Computed values

According to HSE06+D3(BJ)//r²SCAN+rVV10, Co_2/ML-MoTe2 (ML = monolayer) (lowest-energy isomer identified, without surface reaction) (remark: the same calculation in r2SCAN+rVV10 missed its lab check; an atom lies within the surface; a much lower form may have been missed; rests on an intact structure that is metastable against reacting with the surface; the flat form isn't level) has an average energy per atom needed to remove all atoms of the cluster from the surface to vacuum as free atoms of 2.14 eV.